Simulation summary

Within PBEsol, intermetallic CoCu3Pt4 (space group P4/mmm) (at the lattice parameters of CoCu3Al4) is found to have a net moment of 0.4 μB/atom. the bismuth nickel oxide BiNiO3 (space group R3m) was studied in rSCAN, where its net moment equals 0.2 μB/atom. Within SCAN, CoTiCl6 (space group R-3) is found to have a net moment of 0.4 μB/atom. Within PBEsol, intermetallic CrCu3 (space group Pmmn) (-1% (001) biaxial strain) is found to have a net moment of 0.0 μB/atom. the silver manganese vanadium telluride Ag3Mn3VTe8 (space group R-3m) was studied in PBEsol+SOC, where its net moment equals 0.9 μB/atom. Within HISS, C10H24N2NiO6 (space group C2) (at 4 GPa) is found to have a net moment of 0.0 μB/atom. the titanium vanadium oxide TiVO4 (space group Pmn2_1) was studied in r2SCAN, where its net moment equals 0.2 μB/atom. Within HSE06, RuBaSbO6 (space group P312) is found to have a net moment of 0.3 μB/atom. Within SCAN+rVV10, the niobium chromium carbide NbCr3C4 (space group Pm-3m) (-3% (001) biaxial strain) is found to have a net moment of 0.8 μB/atom. Ba2MoWO6 (space group Fm-3m) was studied in MS-PBEl, where its net moment equals 0.2 μB/atom. Within HSE06, the gadolinium scandium oxide GdScO3 (space group P6_3/mmc) is found to have a net moment of 1.4 μB/atom. intermetallic MnCoPd2Fe8 (space group I4mm) was studied in HSE06, where its net moment equals 2.5 μB/atom.